Computed values

Rh2SbTe3 (Pm, monoclinic); r²SCAN; average volume per atom: 23.7 Å^3/atom
iridium(IV) selenide (Pnma, orthorhombic), 193Ir Mössbauer parameters; r²SCAN; Ir Mössbauer isomer shift with respect to iridium metal: -0.54 mm/s